Computed values

rev-vdW-DF2 gives the band of the O-H stretch of OH bonded to Ir and Si (one mode per cell) at the reacting site after the step O-H* + Ir(EtCp)(cod) → O-Ir(cod)* + EtCpH (cod = 1,5-cyclooctadiene) on hydroxylated (101) face of α-cristobalite SiO$_2$ with 4.9 OH nm⁻² present as single silanols (1.6 nm² per periodic cell) (remark: not checked against measurements; the product may have lower forms) an infrared band strength per cell for out-of-plane polarisation of 16 km/mol. rev-vdW-DF2 gives the band of the symmetric C-H stretch of CH3 bonded to three Mo (one mode per cell) at the reacting site before the step Me* → CH2* + H* (earlier: Me is adsorbed alone) on Mo(110) with no preadsorbed species (1.1 nm² per periodic cell) (remark: not checked against measurements) an infrared band strength per cell for out-of-plane polarisation of 0.3 km/mol.